| Compound | Space group | Theory | Result |
|---|---|---|---|
| Rb3Sm2ErS6 | C2/m | r2SCAN+rVV10 | nearest neighbours (Er–S) 2.75 Å; nearest neighbours (Sm–S) 2.81 Å; nearest neighbours (Rb–S) 3.29 Å |
| Ti2Mn2Ir2AlSi | P-4m2 | DFT (r2SCAN) | volume 13 Å³ per atom |